Simulation summary

According to PBEsol (partly with r2SCAN force constants) + T-matrix and Boltzmann transport, F on C's site in 4H-SiC (P63mc) (4H polytype, hexagonal (h) C site, neutral, 1 unpaired electron, F relaxed off the site, 1e20 defects/cm³) (remark: the same calculation in r2SCAN missed its lab check; leaves out scattering by the defect's spin or reorientation; from a small supercell, whose images affect the defect strongly; rough, as an atom is too loosely held to be harmonic) has a mean rate of pure mass-difference scattering of phonons by defects at 2 THz of 0.0051 ns⁻¹, a mean rate of pure mass-difference scattering of phonons by defects at 3 THz of 0.026 ns⁻¹, a mean rate of pure mass-difference scattering of phonons by defects at 4 THz of 0.088 ns⁻¹, a mean rate of pure mass-difference scattering of phonons by defects at 6 THz of 0.55 ns⁻¹, a mean rate of pure mass-difference scattering of phonons by defects at 8 THz of 3.2 ns⁻¹ and a mean rate of pure mass-difference scattering of phonons by defects at 12 THz of 2.3 ns⁻¹.